Mg3Zn2O5 (R-3m) | LDA | electron effective mass m* 0.29 m₀
Sr2HfPbO6 (Amm2) | LDA | electron effective mass m* 0.26 m₀
Pb4HgSe5 (#139) | GFN1-xTB (tight binding) (remark: without LO-TO splitting) | highest-frequency Γ mode without LO–TO splitting 182 cm-1
Ga3AlB2N6 (#8) | r2SCAN | lattice constant a 14.38 Å | length of lattice vector b 2.888 Å | c 10.18 Å | ρ 3.638 g/cm^3 | average nearest-neighbor distance 1.650 Å | conventional-cell β 132.4 degrees